DFT results

Q: What does DFT-r2SCAN give for Mn₂Pd₅In (Pbam, no. 55)?
A: The EFG tensor eigenvalue V_zz for Mn is -0.95 ×10²¹ V/m², the Mn quadrupolar asymmetry parameter η_Q is 0.63, the abs(C_Q) for Mn is 7.61 MHz, the highest-frequency Mn NQR line is 2.14 MHz, the EFG tensor eigenvalue V_zz for In is 4.69 ×10²¹ V/m² and the In quadrupolar asymmetry parameter η_Q is 0.97.